Calculations on orthorhombic AlInF<sub>4</sub>(010) surface (Imma, #74) with r²SCAN yield a surface energy γ of 0.14 J/m².
With r²SCAN, we obtain for cubic Zr<sub>2</sub>Rh<sub>2</sub>O<sub>7</sub>(331) surface (Fd-3m, #227) (remark: may be polar) a surface energy γ of 1.42 J/m².